Calculations on W_i in Al3As4In in #215 (atomically ordered alloy) with r2SCAN (remark: the spin is unsure; a lower state may be missing) yield a W local moment for q = +1 (PAW sphere) of 0.70 Bohr magnetons.